First-principles data

At the LAK + Landauer transport level, the Σ35 (513)[11-2] symmetric tilt grain boundary in fcc Cu (remark: the same calculation in r2SCAN missed its lab check) shows a RA of 0.108 fΩ m², a mean reflection coefficient for electrons of 11.1 % and an areal Landauer conductance of 1.024 ×10¹⁵ S/m².
At the PBEsol + Landauer transport level, the Σ51 (1 1 10)[1-10] symmetric tilt grain boundary in bcc Ta (remark: the same calculation in r2SCAN missed its lab check) shows a RA of 0.544 fΩ m², a mean reflection coefficient for electrons of 49.7 % and an areal Landauer conductance of 0.9128 ×10¹⁵ S/m².
According to PBEsol + Landauer transport, the Σ7 (21-30) twin boundary in WC-type TaN (remark: the same calculation in r2SCAN missed its lab check on pure metals' clean boundaries; may include another fault beside the boundary; a lower structure may exist; sensitive to the cell, as the crystal has few channels) has a RA of 126 fΩ m², a mean reflection coefficient for electrons of 85.1 % and an areal Landauer conductance of 0.006732 ×10¹⁵ S/m².
At the LAK + Landauer transport level, the Σ3 (110) twist grain boundary in fluorite NiSi2 (remark: the same calculation in r2SCAN missed its lab check on pure metals' clean boundaries) shows a RA of 2.82 fΩ m², a mean reflection coefficient for electrons of 59.5 % and an areal Landauer conductance of 0.2107 ×10¹⁵ S/m².
At the LAK + Landauer transport level, the Σ27 (552)[1-10] symmetric tilt grain boundary in bcc Mo (remark: the same calculation in r2SCAN missed its lab check) shows a RA of 0.763 fΩ m², a mean reflection coefficient for electrons of 46.6 % and an areal Landauer conductance of 0.6105 ×10¹⁵ S/m².
According to PBEsol with spin–orbit coupling + Landauer transport, the Σ27 (115)[1-10] symmetric tilt grain boundary in rock-salt TaC (remark: the same calculation in r2SCAN missed its lab check on pure metals' clean boundaries) has a RA of 1.89 fΩ m², a mean reflection coefficient for electrons of 65.7 % and an areal Landauer conductance of 0.3467 ×10¹⁵ S/m².
According to PBEsol with spin–orbit coupling + Landauer transport, the Σ33 (714)[11-2] symmetric tilt grain boundary in fcc Ir (remark: the same calculation in r2SCAN missed its lab check; may not be converged) has a RA of 0.564 fΩ m², a mean reflection coefficient for electrons of 52.4 % and an areal Landauer conductance of 0.9284 ×10¹⁵ S/m².
At the r2SCAN + Landauer transport level, the CsCl-type NiAl(110) / about 10 Å of melt-quenched Ti2ON / CsCl-type NiAl(110) junction (mean of 3 small samples, listed from the bottom up, close-packed rows parallel) (remark: this method missed its lab check on sharp joins of pure metals; a learned potential made the glass) shows a RA of 4.81 fΩ m².
At the r2SCAN + Landauer transport level, the asymmetric 70° grain boundary (-1 -4 5 14)/(3 -2 -1 0) in hcp Zn (remark: this method missed its lab check; a lower structure may exist; may depend on the cell's size) shows a RA of 0.747 fΩ m², a ⟨R⟩ for electrons impinging from the (-1 -4 5 14) grain of 41.4 %, a ⟨R⟩ for electrons impinging from the (3 -2 -1 0) grain of 33.1 % and an areal Landauer conductance of 0.4984 ×10¹⁵ S/m².
At the r2SCAN + Landauer transport level, the bcc Mo(110) / about 10 Å of melt-quenched TiN / bcc Mo(110) junction (the lowest in energy of 3 small samples, listed from the bottom up, close-packed rows parallel) (remark: this method missed its lab check on sharp joins of pure metals; a learned potential made the glass; the film has reacted with the leads) shows a RA of 4.10 fΩ m², a mean reflection coefficient for electrons of 82.6 % and an areal Landauer conductance of 0.2016 ×10¹⁵ S/m².
At the r2SCAN + Landauer transport level, the Ru(0001)/TaN(111)/Ru(0001) junction with an 7-atomic-plane, N-terminated rock-salt TaN spacer between hcp Ru electrodes (listed from the bottom up, matched at 4:3:4 surface cells, strained by up to 0.3%, each crystal's close-packed rows turned from the last one's by 30° then 30°) (remark: this method missed its lab check on sharp joins of pure metals; an idealized interface) shows a RA of 3.48 fΩ m², a mean reflection coefficient for electrons of 85.3 % and an areal Landauer conductance of 0.2449 ×10¹⁵ S/m².
At the r2SCAN + Landauer transport level, the rock-salt TiN(001) / hcp Ru(0001) junction (listed from the bottom up, matched at 11:16 surface cells, strained by up to 1.5%, each crystal's close-packed rows turned from the last one's by 4°) (remark: this method missed its lab check on sharp joins of pure metals; an idealized interface; a lower structure may exist) shows a RA of 1.09 fΩ m², an average electron backscattering probability at the interface for incidence from the lower TiN of 51.3 %, a mean probability of electron backscattering into the upper Ru for incidence from that side of 67.7 % and an areal Landauer conductance of 0.5469 ×10¹⁵ S/m².
According to PBEsol + Landauer transport, the fcc Rh(111)/TaN(001)/fcc Rh(111) junction with 4 atomic layers of rock-salt TaN (listed from the bottom up, matched at 15:10:15 surface cells, strained by up to 2.2%, each crystal's close-packed rows turned from the last one's by 4° then 4°, the two leads twinned) (remark: the same calculation in r2SCAN missed its lab check on sharp joins of pure metals; an idealized interface) has a RA of 4.40 fΩ m², a mean reflection coefficient for electrons of 90.6 % and an areal Landauer conductance of 0.2057 ×10¹⁵ S/m².
According to PBEsol + Landauer transport, the junction of (111)-oriented fcc copper with (110)-oriented B32-phase LiAl (listed from the bottom up, matched at 10:2 surface cells, strained by up to 1.2%, each crystal's close-packed rows turned from the last one's by 6°) (remark: the same calculation in r2SCAN missed its lab check on sharp joins of pure metals; an idealized interface) has a RA of 7.15 fΩ m², an average electron reflection coefficient, incident from the bottom Cu of 90.6 %, a mean reflection probability, electrons incident from upper LiAl of 59.0 % and an areal Landauer conductance of 0.1046 ×10¹⁵ S/m².
According to PBEsol + Landauer transport, the fcc Rh(111) / Rh2Si-terminated MnP-type RhSi(101) junction (listed from the bottom up, matched at 12:3 surface cells, strained by up to 2.4%, close-packed rows parallel) (remark: the same calculation in r2SCAN missed its lab check on sharp joins of pure metals; an idealized interface; may not be converged; sensitive to the cell, as the crystal has few channels) has a RA of 5.53 fΩ m², an average electron reflection coefficient, incident from the bottom Rh of 94.5 %, a mean reflection probability, electrons incident from upper RhSi of 37.6 % and an areal Landauer conductance of 0.1195 ×10¹⁵ S/m².
At the LAK + Landauer transport level, the (312) twin boundary of C11b-structured MoSi2 (remark: the same calculation in r2SCAN missed its lab check on pure metals' clean boundaries; sensitive to the cell, as the crystal has few channels) shows a RA of 7.80 fΩ m², a mean reflection coefficient for electrons of 45.9 % and an areal Landauer conductance of 0.05885 ×10¹⁵ S/m².
According to LAK + Landauer transport, the Σ17 (410)[001] symmetric tilt grain boundary in bcc W (remark: the same calculation in r2SCAN missed its lab check) has a RA of 1.28 fΩ m², a mean reflection coefficient for electrons of 49.6 % and an areal Landauer conductance of 0.3891 ×10¹⁵ S/m².
According to LAK + Landauer transport, the fcc Al(111)/Al(111) interface with 8 × 10¹⁴ F atoms/cm² between the two sides (listed from the bottom up, close-packed rows parallel, the two leads twinned) (remark: the same calculation in r2SCAN missed its lab check on sharp joins of pure metals; an idealized interface) has a RA of 1.98 fΩ m², a mean reflection coefficient for electrons of 73.1 % and an areal Landauer conductance of 0.3689 ×10¹⁵ S/m².
According to LAK + Landauer transport, the Rh2Si-terminated MnP-type RhSi(101) / 7.7 O atoms per nm² / Rh2Si-terminated MnP-type RhSi(101) junction (listed from the bottom up, close-packed rows parallel, the two leads twinned) (remark: the same calculation in r2SCAN missed its lab check on sharp joins of pure metals; an idealized interface; may not be converged; sensitive to the cell, as the crystal has few channels; a lower structure may exist) has a RA of 14.2 fΩ m², a mean reflection coefficient for electrons of 71.8 % and an areal Landauer conductance of 0.05051 ×10¹⁵ S/m².
At the PBEsol + Landauer transport level, the CsCl-type RuAl(110) / NaCl-type TaN(111) (7 atomic planes, Ta-terminated) / CsCl-type RuAl(110) junction (listed from the bottom up, matched at 8:12:8 surface cells, strained by up to 3%, each crystal's close-packed rows turned from the last one's by 7° then 7°) (remark: the same calculation in r2SCAN missed its lab check on sharp joins of pure metals; an idealized interface) shows a RA of 3.47 fΩ m², a mean reflection coefficient for electrons of 82.5 % and an areal Landauer conductance of 0.2379 ×10¹⁵ S/m².
According to LAK + Landauer transport, the asymmetric 43.2° grain boundary (5 -8 4)/(-10 -2 1) (Σ35) in CsCl-type RuAl (remark: the same calculation in r2SCAN missed its lab check on pure metals' clean boundaries; a form of nearly equal energy has another resistance) has a RA of 1.60 fΩ m², a ⟨R⟩ for electrons impinging from the (5 -8 4) grain of 69.1 %, a ⟨R⟩ for electrons impinging from the (-10 -2 1) grain of 66.8 % and an areal Landauer conductance of 0.4251 ×10¹⁵ S/m².
According to r2SCAN + Landauer transport, the Σ77 (645)[11-2] symmetric tilt grain boundary in fcc Rh (remark: this method missed its lab check) has a RA of 0.321 fΩ m², a mean reflection coefficient for electrons of 41.8 % and an areal Landauer conductance of 1.300 ×10¹⁵ S/m².
According to r2SCAN + Landauer transport, the fcc Cu(111) / 4 atomic planes of hcp Re(0001) / fcc Cu(111) junction (listed from the bottom up, matched at 16:13:16 surface cells, strained by up to 1.1%, each crystal's close-packed rows turned from the last one's by 14° then 14°, the two leads aligned) (remark: this method missed its lab check on sharp joins of pure metals; an idealized interface) has a RA of 2.40 fΩ m², a mean reflection coefficient for electrons of 72.9 % and an areal Landauer conductance of 0.3031 ×10¹⁵ S/m².
According to LAK + Landauer transport, the L12 Al3Sc(111) / 7 atomic planes of N-terminated rock-salt TiN(111) / L12 Al3Sc(111) junction (listed from the bottom up, matched at 1:4:1 surface cells, strained by up to 2.3%, close-packed rows parallel, the two leads aligned) (remark: the same calculation in r2SCAN missed its lab check on sharp joins of pure metals; an idealized interface) has a RA of 5.05 fΩ m², a mean reflection coefficient for electrons of 73.1 % and an areal Landauer conductance of 0.1448 ×10¹⁵ S/m².